Calculated properties

Rh2PtNiAl4 (R-3m) by LDA (remark: doubtful: it includes the strain energy of another functional's geometry) => formation energy -0.9 eV per atom
Ta2RuCN2 (Pm) by r2SCAN => formation energy -0.4 eV per atom
CdAl₄N₄Te (R3m) by LDA => formation energy -1.2 eV per atom
MgY₂SiO₆ (R3̄) by HSE06 => formation energy -3.3 eV per atom
Y₃PdCd₂ (P4/mmm) by r2SCAN => formation energy -0.6 eV per atom
SrMgCuSi₂ (I4̄m2) by PBEsol => formation energy -0.3 eV per atom
IrPt₇ (Fm3̄m) by r2SCAN+SOC => formation energy 0.0 eV per atom
Al₂C (P6₃/mmc) by rev-vdW-DF2 => formation energy -0.1 eV per atom
HgAlPSe (R3m) by PBEsol => formation energy -0.4 eV per atom
NbSi (Pnma) by PET-OMAD-S (machine-learned potential) => formation energy -0.7 eV per atom
Ca₄HfGe₃O₁₂ (P1̄) by MACE-MPA-0 (machine-learned potential) => formation energy -2.7 eV per atom
Sc₃CdGa₂ (P4/mmm) by optB88-vdW (remark: doubtful: it includes the strain energy of another functional's geometry) => formation energy -0.5 eV per atom
half-Heusler TaCoSn by RPA@r2SCAN => formation energy -0.3 eV per atom
CsTlCuAgBr₃Cl (P1) by LDA (remark: doubtful: it includes the strain energy of another functional's geometry) => formation energy -0.9 eV per atom
LaN₂ (C2/c) by r2SCAN => formation energy -1.0 eV per atom
Ta₂MoSe₄Te₂ (P3m1) by MS1 (remark: doubtful: it includes the strain energy of another functional's geometry) => formation energy -0.6 eV per atom
InBi2AsTa4O16 (P1) by r2SCAN => formation energy -2.4 eV per atom
Sc₈S₅O₇ (C2) by MACE-MPA-0 (machine-learned potential) => formation energy -2.8 eV per atom
LaYTl₂TeS₃ (Pm) by PBEsol => formation energy -1.4 eV per atom
HgBeC₄N₄S₄ (I4̄) by vdW-DF3-opt1 => formation energy -0.1 eV per atom
La₃TeS₂ (P3̄m1) by r2SCAN+SOC => formation energy -2.2 eV per atom
Ga₂SbTe₂Se₂ (Cm) by LAK (remark: doubtful: it includes the strain energy of another functional's geometry) => formation energy -0.3 eV per atom
LaAgO (P4/nmm) by LDA => formation energy -2.1 eV per atom
Ti3SO5 (P31m) by SevenNet-0+D3(BJ) (machine-learned potential) => formation energy -2.7 eV per atom
RbFeO3 (R-3m) by PBEsol => formation energy -1.3 eV per atom
TaV2N (C2/m) by PBEsol => formation energy -0.8 eV per atom
BaSrTiSe₄ (P2₁/m) by PBEsol => formation energy -1.7 eV per atom
Ga4Al3As7 (R3m) by PET-OMAD-S (machine-learned potential) => formation energy -0.4 eV per atom
MnGaAl (P4₂/mmc) by SevenNet-l3i5 (machine-learned potential) => formation energy -0.3 eV per atom
ordered Ta₂Si₀.₂₅Ge₀.₇₅ (P422) by HSE06 => formation energy -0.5 eV per atom
Ti₃Ru₂Zn (P4/mmm) by r2SCAN => formation energy -0.6 eV per atom
YScCSe (P6̄m2) by PET-OMAD-S (machine-learned potential) => formation energy -1.2 eV per atom